[DFT (PBEsol)] tetragonal Cr4ZnCuO8 (No. 119), +1.2% equibiaxial strain in (100): magnetic moment per atom = 0.01 μB per atom
[revTPSS] trigonal FeLi2O2 (No. 164), constrained to the Li2MnO2 lattice: magnetic moment per atom = 0.80 μB per atom
[DFT-LDA] Mn2AsCl (P4mm), +4.5% shear strain between [110] and [001]: magnetic moment per atom = 0.00 μB per atom
[PBE+U] tetragonal Ni3YSr2O8 (No. 123): magnetic moment per atom = 0.21 μB per atom